Calculated properties

When the reaction MoO2Br2* → MoO2Br* + Br* on Mo(110) precovered with 23.2 B per nm² (1.12 nm² cell) is calculated with harmonic transition-state theory on rev-vdW-DF2 (remark: this method missed its lab check on clean surfaces' barriers; may be too fast, as any rise to the separated fragments isn't counted), the decadic logarithm of the forward rate coefficient in s⁻¹ at 200 °C is 9.8, the decadic logarithm of the forward rate coefficient in s⁻¹ at 300 °C is 10.3, the decadic logarithm of the forward rate coefficient in s⁻¹ at 400 °C is 10.6 and the log10 of the reaction probability per gas-surface collision at 300 °C is -2.4.
We ran harmonic transition-state theory on r2SCAN+rVV10//rev-vdW-DF2 on the reaction Ru(hfac)* → Ru* + hfac* on Ru(0001) (hfac: hexafluoroacetylacetonate) (remark: the same calculation in rev-vdW-DF2 missed its lab check on barriers; an earlier saddle may be higher) and found that its decadic logarithm of the forward rate coefficient in s⁻¹ at 200 °C is 9.6, its decadic logarithm of the forward rate coefficient in s⁻¹ at 300 °C is 10.2, its decadic logarithm of the forward rate coefficient in s⁻¹ at 400 °C is 10.6 and its 300 °C reverse rate constant per site at unit coverages, log10(k/s⁻¹) is 9.2.